Calculated properties

## clean InP(110) surface, etch step NF3(g) → F (on 1 In) + NF2 (on 1 P) (NF3 breaking its N-F bond), A = 1.47 nm² per surface cell
r2SCAN+rVV10 results
Bader charge of the reacting In atom at the transition state: 1.00 e
Bader charge of the reacting P atom at the transition state: -0.82 e
Bader charge of the reacting N atom at the transition state: 0.83 e
Bader charge of the reacting F atom at the transition state: -0.42 e